First-principles data

| Crystal | Symmetry | Theory | Result |
|---|---|---|---|
| monoclinic HgNaRbI₄ | P2₁/m | r²SCAN+rVV10 | quadrupole coupling size (Na) 1.61 MHz; highest NQR line (Na) 0.814 MHz |
| triclinic ZnAs | P1̄ | DFT-r2SCAN | quadrupole coupling size (As) 172 MHz; highest NQR line (As) 86.3 MHz |
| orthorhombic VBaKO₄ | Pnma | DFT-r2SCAN | quadrupole coupling size (Ba) 66.4 MHz; highest NQR line (Ba) 36.6 MHz; field gradient Vzz (V) -0.80 ×10²¹ V/m²; field gradient's asymmetry (V) 0.98; quadrupole coupling size (V) 1.01 MHz; highest NQR line (V) 0.194 MHz |
| orthorhombic TlKCs₂Sb₂ | Ibam | r²SCAN+rVV10 | quadrupole coupling size (K) 2.99 MHz; highest NQR line (K) 1.56 MHz; field gradient Vzz (Tl) -1.51 ×10²¹ V/m²; field gradient's asymmetry (Tl) 0.79; field gradient Vzz (Sb) -32.6 ×10²¹ V/m²; field gradient's asymmetry (Sb) 0.17 |
| hexagonal PdBaAs | P6̄m2 | r²SCAN+rVV10 | quadrupole coupling size (As) 96.6 MHz; highest NQR line (As) 48.3 MHz |
| rhombohedral LaK₂RbCl₆ | R3 | r²SCAN+rVV10 | quadrupole coupling size (La) 6.55 MHz; highest NQR line (La) 1.40 MHz |
| monoclinic Cu₂IrNi | C2/m | DFT-r2SCAN | quadrupole coupling size (Cu) 8.03 MHz; highest NQR line (Cu) 4.42 MHz |
| RbKHg2Br6 | R3 | r²SCAN+rVV10 | quadrupole coupling size (K) 1.31 MHz; highest NQR line (K) 0.654 MHz |
| tetragonal IrBaN | P4₂/mmc | DFT-r2SCAN | quadrupole coupling size (N) 2.27 MHz; highest NQR line (N) 1.73 MHz |
| monoclinic C₈H₇BrClNO | P2₁/c | r²SCAN+rVV10 | quadrupole coupling size (N) 3.51 MHz; highest NQR line (N) 3.01 MHz; field gradient Vzz (Br) 77.5 ×10²¹ V/m²; field gradient's asymmetry (Br) 0.03; quadrupole coupling size (Br) 578 MHz; highest NQR line (Br) 289 MHz |
| monoclinic MgH₂Se₂O₈ | P2₁/c | DFT-r2SCAN | quadrupole coupling size (H) 0.200 MHz; highest NQR line (H) 0.160 MHz; field gradient Vzz (Se) 7.88 ×10²¹ V/m²; field gradient's asymmetry (Se) 0.33 |
| trigonal HfSrTeO₆ | P3̄1c | DFT-r2SCAN | quadrupole coupling size (Hf) 1571 MHz; highest NQR line (Hf) 337 MHz; field gradient Vzz (Te) 0.92 ×10²¹ V/m²; field gradient's asymmetry (Te) 0.00; field gradient Vzz (O) 9.98 ×10²¹ V/m²; field gradient's asymmetry (O) 0.16 |
| stannite-type InZn₂CuSe₄ | - | DFT-r2SCAN | quadrupole coupling size (Zn) 1.36 MHz; highest NQR line (Zn) 0.408 MHz; field gradient Vzz (In) -0.95 ×10²¹ V/m²; field gradient's asymmetry (In) 0.00; quadrupole coupling size (In) 17.7 MHz; highest NQR line (In) 2.95 MHz |
| tetragonal Au₂PdMg | I4̄m2 | DFT-r2SCAN | quadrupole coupling size (Pd) 70.0 MHz; highest NQR line (Pd) 21.0 MHz |
| tetragonal NbBaO₂N | P4/mmm | DFT-r2SCAN | quadrupole coupling size (Nb) 148 MHz; highest NQR line (Nb) 24.7 MHz; field gradient Vzz (O) -3.47 ×10²¹ V/m²; field gradient's asymmetry (O) 0.47; quadrupole coupling size (O) 2.15 MHz; highest NQR line (O) 0.619 MHz |
| tetragonal Ga₃Au₄PdBa₂ | P4̄m2 | DFT-r2SCAN | quadrupole coupling size (Pd) 28.4 MHz; highest NQR line (Pd) 8.52 MHz |
| trigonal PbCd₂As₂ | P3̄m1 | r²SCAN+rVV10 | quadrupole coupling size (As) 0.352 MHz; highest NQR line (As) 0.176 MHz |
| Sr2CaRhO6 | Fm-3m | DFT-r2SCAN | quadrupole coupling size (Ca) 0.0087 MHz; highest NQR line (Ca) 0.0019 MHz; field gradient Vzz (Rh) -0.052 ×10²¹ V/m²; field gradient's asymmetry (Rh) 0.00; field gradient Vzz (O) 5.91 ×10²¹ V/m²; field gradient's asymmetry (O) 0.04 |
| orthorhombic PtPdNb₂ | Cmmm | DFT-r2SCAN | quadrupole coupling size (Pd) 39.7 MHz; highest NQR line (Pd) 11.6 MHz |
| C16H13IN2S | P-1 | r²SCAN+rVV10 | quadrupole coupling size (I) 34.0 MHz; highest NQR line (I) 9.75 MHz |
| monoclinic BiIrLa₃O | P2₁/m | r²SCAN+rVV10 | quadrupole coupling size (O) 0.278 MHz; highest NQR line (O) 0.079 MHz |
| orthorhombic TiHfSi₂ | Pmn2₁ | DFT-r2SCAN | quadrupole coupling size (Ti) 6.74 MHz; highest NQR line (Ti) 1.44 MHz |
| monoclinic NbMnSe₄ | P2/m | r²SCAN+rVV10 | quadrupole coupling size (Nb) 42.8 MHz; highest NQR line (Nb) 7.04 MHz |
| orthorhombic Ru₅Nb₂Ta | Pbam | DFT-r2SCAN | quadrupole coupling size (Nb) 12.7 MHz; highest NQR line (Nb) 2.03 MHz |